First-principles data

At the r2SCAN+rVV10 level, polar orthorhombic (Pca21) HfO2 with Lu on 12.5% of the cation sites and compensating vacancies on 3.12% of the O sites (stress-free, one quasi-random Hf28Lu4O62 cell) shows an effective coordination number of Lu of 6.7, a mean bond length of Lu of 2.248 Å, an effective coordination number of Hf of 6.5, a mean bond length of Hf of 2.123 Å, an effective coordination number of O of 3.4 and a mean bond length of O of 2.134 Å.